Relaxed structures from a DFT study of Sn(NMe2)4 adsorbed on α-cristobalite SiO2(101) with 4.9 F per nm²

They can include metastable forms and reference structures, such as a clean host or a free molecule. Learned potentials proposed many of the starting structures, and made any amorphous part.

A slab (C8F8H32N4O56Si32Sn), relaxed in r2SCAN+rVV10 with the first 40 atoms held:
141
Lattice="12.8567 0 0 -2.0524 12.6918 0 0 0 32" pbc="T T F"
H 7.08 2.814 5
H 3.353 5.987 5
H -0.375 9.16 5
H 8.755 12.333 5
H 1.73 0.184 5.474
H 10.859 3.357 5.474
H 7.132 6.53 5.474
H 3.405 9.703 5.474
O 5.86 1.102 6.332
O 2.133 4.275 6.332
O 11.262 7.448 6.332
O 7.535 10.621 6.332
Si 6.589 2.542 6.355
Si 2.862 5.715 6.355
Si -0.866 8.888 6.355
Si 8.264 12.061 6.355
Si 2.254 0.294 6.843
O 9.267 0.518 6.773
Si 11.383 3.467 6.843
O 5.539 3.691 6.773
Si 7.656 6.64 6.843
O 1.812 6.864 6.773
Si 3.929 9.813 6.843
O 10.941 10.037 6.773
O 0 2.816 6.898
O 9.129 5.989 6.898
O 5.402 9.162 6.898
O 1.675 12.335 6.898
Si 5.232 0.017 7.345
O 2.383 1.84 7.29
Si 1.505 3.19 7.345
O 11.512 5.013 7.29
Si 10.634 6.363 7.345
O 7.785 8.186 7.29
Si 6.907 9.536 7.345
O 4.058 11.358 7.29
O 7.806 2.577 7.414
O 4.078 5.75 7.414
O 0.351 8.923 7.414
O 9.48 12.096 7.414
Si 5.377 4.894 7.837
Si 1.65 8.066 7.842
Si 10.776 11.239 7.843
Si 9.102 1.714 7.851
O 10.407 2.672 7.865
O 6.682 5.846 7.866
O 2.952 9.019 7.867
O -0.775 12.192 7.866
O 5.284 0.62 8.85
O 1.536 3.835 8.827
O 10.672 6.993 8.833
O 6.934 10.166 8.823
O 8.895 1.129 9.338
O 5.172 4.304 9.324
O 1.444 7.469 9.328
O 10.568 10.647 9.329
Si 4.753 0.334 10.349
O 0.284 2.087 10.295
Si 0.991 3.539 10.313
O 9.391 5.263 10.309
Si 10.111 6.709 10.316
Si 6.339 10.02 10.321
O 1.848 11.646 10.308
O 5.548 8.596 10.381
O -0.066 4.679 10.748
O 9.048 7.849 10.721
O 5.408 11.267 10.658
O 11.006 0.63 10.849
Si 9.511 1.247 10.827
O 3.758 1.555 10.757
Si 5.792 4.522 10.797
Si 2.054 7.626 10.815
Si -1.686 10.778 10.82
O 7.247 3.832 10.895
O 3.524 6.972 10.898
O -0.22 10.107 10.888
O 9.636 2.811 11.246
O 5.955 6.088 11.155
O 2.192 9.182 11.233
Si 12.506 0.988 11.286
Si 8.771 4.157 11.298
Si 5.025 7.399 11.305
O 7.599 9.951 11.344
Si 1.284 10.508 11.289
O -1.531 12.328 11.262
O 2.21 3.585 11.367
O 11.321 6.747 11.384
O 5.886 0.269 11.48
Si 3.54 2.78 11.774
O 4.799 3.783 11.834
Si -0.228 5.901 11.792
O 1.071 6.847 11.828
Si 8.868 9.072 11.759
O 10.194 9.985 11.824
O 8.609 0.468 11.889
Si 5.207 12.238 12.05
F 12.551 1.589 12.743
F 8.815 4.724 12.771
F 5.058 7.844 12.816
F 1.314 11.058 12.769
H 6.335 2.259 12.933
F 5.355 10.915 13.004
H 8.122 11.61 13.109
F 3.341 2.228 13.236
F -0.431 5.327 13.239
F 8.639 8.481 13.199
H 7.991 2.228 13.575
H 4.785 0.443 13.699
C 6.966 1.902 13.745
H 9.732 12.087 13.667
N 6.904 0.423 13.802
C 8.741 11.754 13.994
C 5.568 0.037 14.335
H 3.422 11.646 14.365
H 8.883 10.78 14.488
H 6.608 2.333 14.682
N 10.218 0.076 14.865
H 4.495 9.794 14.868
H 6.06 9.069 15.236
H 5.429 0.437 15.344
Sn 6.209 12.519 15.38
H 12.03 0.793 15.616
C 5.206 9.608 15.669
H 9.275 2.626 15.856
C 11.112 0.327 15.993
H 7.763 3.337 16.434
H 4.728 8.942 16.398
N 5.576 10.84 16.351
H 9.349 12.098 16.524
H 10.658 1.006 16.714
C 8.531 2.58 16.654
N 7.972 1.251 16.772
H 7.377 10.021 17.194
C 6.46 10.559 17.48
H 6.087 1.837 17.557
H 9.023 2.883 17.589
H 6.536 0.138 17.817
C 6.927 1.156 17.767
H 6.747 11.484 17.987
H 5.928 9.934 18.207
H 7.312 1.419 18.763

A slab (C8F8H32N4O56Si32Sn), relaxed in r2SCAN+rVV10 with the first 40 atoms held:
141
Lattice="12.8567 0 0 -2.0524 12.6918 0 0 0 32" pbc="T T F"
H 7.08 2.814 5
H 3.353 5.987 5
H -0.375 9.16 5
H 8.755 12.333 5
H 1.73 0.184 5.474
H 10.859 3.357 5.474
H 7.132 6.53 5.474
H 3.405 9.703 5.474
O 5.86 1.102 6.332
O 2.133 4.275 6.332
O 11.262 7.448 6.332
O 7.535 10.621 6.332
Si 6.589 2.542 6.355
Si 2.862 5.715 6.355
Si -0.866 8.888 6.355
Si 8.264 12.061 6.355
Si 2.254 0.294 6.843
O 9.267 0.518 6.773
Si 11.383 3.467 6.843
O 5.539 3.691 6.773
Si 7.656 6.64 6.843
O 1.812 6.864 6.773
Si 3.929 9.813 6.843
O 10.941 10.037 6.773
O 0 2.816 6.898
O 9.129 5.989 6.898
O 5.402 9.162 6.898
O 1.675 12.335 6.898
Si 5.232 0.017 7.345
O 2.383 1.84 7.29
Si 1.505 3.19 7.345
O 11.512 5.013 7.29
Si 10.634 6.363 7.345
O 7.785 8.186 7.29
Si 6.907 9.536 7.345
O 4.058 11.358 7.29
O 7.806 2.577 7.414
O 4.078 5.75 7.414
O 0.351 8.923 7.414
O 9.48 12.096 7.414
Si 5.377 4.894 7.838
Si 1.65 8.065 7.843
Si 10.776 11.238 7.844
Si 9.101 1.714 7.852
O 10.406 2.672 7.866
O 6.682 5.845 7.867
O 2.952 9.019 7.867
O -0.775 12.192 7.866
O 5.274 0.626 8.847
O 1.542 3.857 8.816
O 10.666 6.984 8.837
O 6.945 10.163 8.823
O 8.895 1.127 9.339
O 5.171 4.301 9.325
O 1.442 7.471 9.329
O 10.57 10.651 9.333
O 0.293 2.099 10.254
Si 0.992 3.555 10.298
O 9.388 5.276 10.35
Si 10.109 6.723 10.327
Si 6.343 10.028 10.319
O 1.865 11.652 10.334
Si 4.755 0.35 10.352
O 5.552 8.603 10.385
O 5.413 11.283 10.628
O -0.073 4.684 10.741
O 9.063 7.884 10.719
Si 9.509 1.235 10.829
O 3.749 1.56 10.763
Si 5.791 4.52 10.798
Si 2.056 7.627 10.816
Si -1.685 10.795 10.824
O 11.016 0.647 10.85
O 7.246 3.83 10.899
O 3.528 6.978 10.892
O -0.22 10.121 10.896
O 5.955 6.088 11.148
O 2.187 9.182 11.239
O -1.519 12.349 11.25
Si 12.522 1.011 11.261
O 9.621 2.798 11.264
Si 8.765 4.154 11.319
Si 5.029 7.401 11.302
Si 1.286 10.511 11.302
O 2.211 3.604 11.352
O 11.329 6.764 11.386
O 7.59 9.97 11.356
O 5.908 0.317 11.465
Si 3.532 2.792 11.773
O 4.803 3.78 11.841
Si -0.228 5.905 11.788
O 1.078 6.841 11.829
Si 8.866 9.101 11.767
O 10.186 10.026 11.84
O 8.625 0.431 11.893
Si 5.195 12.227 12.033
F -0.265 1.644 12.705
F 8.8 4.698 12.799
F 5.062 7.834 12.816
F 1.311 11.048 12.787
F 5.162 10.857 12.94
H 6.553 2.316 13.105
F 3.305 2.254 13.236
F -0.436 5.325 13.232
F 8.648 8.479 13.195
H 4.834 0.64 13.643
H 9.606 11.996 13.6
H 10.453 0.593 13.701
H 8.208 2.056 13.694
N 6.929 0.364 13.813
C 7.159 1.825 13.869
H 3.261 11.738 14.244
C 5.537 0.11 14.279
C 8.876 12.48 14.26
H 4.12 9.696 14.592
N 7.899 11.497 14.687
H 6.872 2.219 14.846
H 9.348 10.029 15.028
H 11.499 0.237 15.089
H 5.406 0.463 15.304
Sn 6.073 12.084 15.341
H 5.255 8.671 15.468
C 8.5 10.485 15.549
C 4.497 9.459 15.584
H 7.785 9.687 15.759
H 10.06 1.609 16.127
H 3.671 9.038 16.171
H 8.772 2.809 16.324
N 5.004 10.639 16.264
H 8.873 10.889 16.504
C 9.199 1.881 16.738
N 8.24 0.797 16.799
H 6.545 2.024 17.223
H 6.37 0.3 17.614
C 7.076 1.131 17.594
H 6.192 9.495 17.626
C 5.456 10.314 17.61
H 9.57 2.117 17.744
H 5.905 11.183 18.093
H 4.599 9.992 18.216
H 7.373 1.345 18.63

A slab (C8F8H32N4O56Si32Sn), relaxed in r2SCAN+rVV10 with the first 40 atoms held:
141
Lattice="12.8567 0 0 -2.0524 12.6918 0 0 0 32" pbc="T T F"
H 7.08 2.814 5
H 3.353 5.987 5
H -0.375 9.16 5
H 8.755 12.333 5
H 1.73 0.184 5.474
H 10.859 3.357 5.474
H 7.132 6.53 5.474
H 3.405 9.703 5.474
O 5.86 1.102 6.332
O 2.133 4.275 6.332
O 11.262 7.448 6.332
O 7.535 10.621 6.332
Si 6.589 2.542 6.355
Si 2.862 5.715 6.355
Si -0.866 8.888 6.355
Si 8.264 12.061 6.355
Si 2.254 0.294 6.843
O 9.267 0.518 6.773
Si 11.383 3.467 6.843
O 5.539 3.691 6.773
Si 7.656 6.64 6.843
O 1.812 6.864 6.773
Si 3.929 9.813 6.843
O 10.941 10.037 6.773
O 0 2.816 6.898
O 9.129 5.989 6.898
O 5.402 9.162 6.898
O 1.675 12.335 6.898
Si 5.232 0.017 7.345
O 2.383 1.84 7.29
Si 1.505 3.19 7.345
O 11.512 5.013 7.29
Si 10.634 6.363 7.345
O 7.785 8.186 7.29
Si 6.907 9.536 7.345
O 4.058 11.358 7.29
O 7.806 2.577 7.414
O 4.078 5.75 7.414
O 0.351 8.923 7.414
O 9.48 12.096 7.414
Si 9.104 1.718 7.845
Si 5.377 4.892 7.847
Si 1.65 8.065 7.845
Si 10.778 11.237 7.845
O 10.408 2.673 7.866
O 6.681 5.847 7.865
O 2.953 9.02 7.865
O -0.775 12.192 7.865
O 5.26 0.643 8.834
O 1.53 3.814 8.836
O 10.667 6.991 8.835
O 6.94 10.168 8.832
O 8.898 1.127 9.331
O 5.182 4.305 9.336
O 1.451 7.472 9.33
O 10.574 10.643 9.33
Si 4.688 0.363 10.315
O 0.2 2.106 10.301
Si 0.959 3.533 10.318
O 9.349 5.269 10.284
Si 10.094 6.704 10.315
O 5.612 8.449 10.272
Si 6.365 9.879 10.311
O 1.868 11.632 10.296
O 3.66 1.534 10.726
O -0.072 4.703 10.729
O 9.05 7.862 10.725
O 5.323 11.036 10.728
Si 9.49 1.275 10.828
Si 5.77 4.466 10.835
Si 2.04 7.634 10.827
Si -1.693 10.795 10.828
O 10.958 0.613 10.913
O 7.238 3.804 10.929
O 3.507 6.972 10.924
O -0.225 10.132 10.918
O 9.633 2.828 11.249
O 5.912 6.021 11.246
O 2.185 9.19 11.236
O -1.548 12.35 11.242
Si 12.47 0.995 11.309
Si 8.757 4.174 11.308
Si 5.023 7.357 11.302
Si 1.287 10.521 11.307
O 5.89 0.371 11.387
O 2.16 3.547 11.391
O 11.291 6.729 11.397
O 7.563 9.895 11.392
O 8.5 0.497 11.828
Si 3.486 2.73 11.797
O 4.767 3.698 11.83
Si -0.244 5.902 11.797
O 1.036 6.873 11.827
Si 8.879 9.061 11.793
O 10.168 10.022 11.828
Si 5.154 12.235 11.797
F 5.097 7.981 12.744
F 12.529 1.576 12.769
F 8.849 4.78 12.756
F 1.348 11.103 12.767
F 3.301 2.131 13.233
F -0.429 5.309 13.235
F 8.686 8.467 13.231
F 4.96 11.641 13.234
H 2.668 5.074 13.348
H 6.255 1.993 13.355
H 7.142 3.406 13.945
H 4.116 5.961 13.862
C 6.81 2.402 14.215
C 3.144 5.592 14.195
H 7.705 1.775 14.354
H 2.51 6.465 14.42
H 4.819 0.746 14.907
H 1.667 3.447 14.891
H 8.402 6.097 15.207
H 6.515 7.706 15.187
N 3.294 4.734 15.341
N 6.015 2.433 15.418
N 6.374 5.633 15.477
H 8.091 4.413 15.65
H 4.894 7.134 15.598
C 5.432 1.143 15.73
C 2.072 4.055 15.715
C 7.776 5.443 15.826
C 5.955 6.99 15.802
H 6.222 0.406 15.933
Sn 5.097 4.133 16.028
H 1.293 4.777 16
H 4.802 1.212 16.619
H 2.244 3.396 16.568
H 7.99 5.686 16.88
H 6.138 7.252 16.857
N 4.689 3.708 17.971
H 3.175 5.157 18.098
H 6.322 2.403 18.16
C 3.891 4.642 18.74
C 5.697 3.05 18.777
H 4.503 5.406 19.248
H 6.356 3.762 19.299
H 5.222 2.426 19.547
H 3.327 4.111 19.518
